Computed values

DFT (r2SCAN) gives Cu on Zn's site next to S on O's site in wurtzite ZnO [P63mc] (charge +2, C1 symmetry, local vibrational mode: the 2nd highest of 3 found about its light atoms, in a phonon gap) an inclination to the c axis of the motion of the sulfur atom in the defect of 32 deg.